crystal	symmetry	system	functional	remark	result
ScInN2	Pmmm	-	r²SCAN	-	lattice parameter a 3.246 Å; unit-cell edge length b 4.585 Å; cell parameter along the c axis 9.680 Å
kusachiite (Bi₂CuO₄)	-	Zn replacing Bi, substitution level 1/8	r²SCAN	not the ground state	ΔE_sub 0.8 eV
Cu₂HfSe₃	No. 11	neutral Cu on the Hf site, 24-atom simulation cell	vdW-DF-C09	-	calculated E_LUMO − E_HOMO 0.000 eV
Co₂Ni	No. 139	-	MEAM (force field)	-	VRH shear modulus G 87.92 GPa; modulus of elasticity (Hill average) 230.1 GPa; C11 333.4 GPa; C12 109.3 GPa; C13 157.8 GPa; C33 284.6 GPa